Cd₂Hg₂Mg₃Zn₃Se₁₀ (Pm) was studied in PET-OMAD-S (machine-learned potential), where its formation energy per atom equals -0.70 eV/atom.
V₄Mo₅ (C2/m) was studied in PBEsol, where its formation energy per atom equals -0.13 eV/atom.